Simulation summary

Q: What does r²SCAN give for Pt5Zn4Ga (P4/mmm)?
A: The shear modulus is 68.6 GPa, the Young's modulus (Y) is 184 GPa, the Poisson coefficient is 0.34, the theoretical density is 15.2 g/cm^3, the bulk modulus −V(∂P/∂V) is 196 GPa and the universal elastic anisotropy index is 0.45.

Q: What does r²SCAN give for Ti4GaGeN2 (P-6m2)?
A: The absorption cross section per unit volume of a small sphere in water from 400 to 700 nm is 15 μm²/μm³ and the absorption cross section per unit volume of a small sphere in water from 700 to 1350 nm is 5.9 μm²/μm³.